DFT results

At the DFT (r2SCAN) level, a neutral vacant Al site (site 5 of 5) in rhombohedral ordered AlAs0.4Sb0.6 (#160) (40 atoms per supercell, pure elements as reference) (remark: doubtful) shows a formation energy E_f of 2.88 eV.
According to PET-OMat-S (machine-learned potential), tetragonal Ni2ZrSi2 (#129) has a lowest optical phonon frequency at Γ (imaginary shown as negative) of 110.4 cm⁻¹.
According to DFT (r2SCAN), a neutral vacant Cu site in orthorhombic GaCuSiO4 (#24) (calculated in a cell of 28 atoms) (remark: doubtful: the run may have ended in a false, metastable or unconverged electronic or spin state) has a total spin magnetic moment of the cell of 0.401 Bohr magnetons.
At the hybrid DFT (HSE06) level, a neutral Ga vacancy in Ba2RhPdGa (P4/nmm) (30-atom cell, from the pure elements) (remark: doubtful: it includes the strain energy of another functional's geometry) shows a formation energy E_f of 2.51 eV.
According to DFT (PBEsol), Sr2Pt4Zn3Ga (C222) has an a-axis lattice constant of 5.994 Å, a lattice parameter b of 6.008 Å and a lattice constant c of 10.58 Å.
According to hybrid DFT (HSE06), substitutional Si on the As site in orthorhombic Al3Ga3As2Sb4 (#25) (1/8 substitution) has a calculated largest gap near EF of 0.756 eV and a calculated energy gap between occupied and unoccupied states of 0.000 eV.
At the PET-MAD-S 1.6 (machine-learned potential) level, Al substituting for Zn (site 2 of 3) in Hg5Zn3Te8 (P1) (1 in 6) shows a ΔE_sub of -0.11 eV.
At the PET-OMat-S (machine-learned potential) level, orthorhombic Ni2TaTiSi2 (#38) (remark: without LO-TO splitting) shows a highest optical phonon frequency at Γ of 402 cm⁻¹.
At the DFT (r2SCAN) level, a neutral vacant Pd site (site 5 of 5) in tetragonal In3AuPd12 (#123) (32 atoms per supercell, pure elements as reference) shows a formation energy E_f of 1.08 eV.
At the OFR2 level, a neutral vacant Si site (site 9 of 9) in orthorhombic ordered Ge0.5Si4.5C (#25) (48 atoms per supercell, pure elements as reference) (remark: doubtful: it includes the strain energy of another functional's geometry) shows a formation energy E_f of 1.29 eV.
According to DFT (r2SCAN), the (001) surface plane of orthorhombic FeB4 (#58) (9.0-Å-thick slab) has a density of electronic states g(E) within roughly 0.2 eV on either side of the Fermi level of 0.168 states/eV per atom, a spin polarization ratio near the Fermi energy of -4.60 % and a highest spin magnetic moment among all atomic sites of 1.220 Bohr magnetons.
According to DFT (PBEsol), orthorhombic In2PdPt2Zr3Mg (#38) has an enthalpy of formation of -0.76 eV per atom.
Experiment gives bulk GeAs2 (orthorhombic GeAs2 type, Pbam) a band gap of 1.06 eV. According to HSEsol, a sheet of GeAs2 (Pbam) (2 layers) has a calculated smallest direct gap of 1.334 eV.
At the DFT (r2SCAN) level, a neutral As antisite on the Al site (site 5 of 5) in rhombohedral ordered AlAs0.6Sb0.4 (#160) (calculated in a cell of 40 atoms) shows a calculated largest gap near EF of 0.418 eV and a calculated energy gap between occupied and unoccupied states of 0.418 eV.
At the DFT (r2SCAN) level, substitutional Hf on the Ti site in cubic IrMoTiZr (#216) (1/8 substitution) shows a density of electronic states g(E) within roughly 0.4 eV on either side of the Fermi level of 0.734 states/eV per atom.
At the rev-vdW-DF2 level, a slab cut parallel to the (001) plane of ZrSc2Mg2 (with a thickness of about 11 Å, orientation given in the ordered crystal's own axes) shows a density of electronic states g(E) within roughly 0.2 eV on either side of the Fermi level of 1.184 states/eV per atom.